When Nb on Hf's site next to interstitial O in monoclinic HfO2 (P21/c) (charge -1) is calculated with r2SCAN meta-GGA (remark: such values missed their lab check, which had only other elements; the frozen core may make Hf's shifts 10 to 20% too large), the Hf 4f XPS binding energy shift from the pristine host (initial-state approximation, one atom 2.6 Å away from the defect center) is -0.20 eV and the Hf 4f XPS binding energy shift from the pristine host (initial-state approximation, one atom 2.7 Å away from the defect center) is 0.15 eV.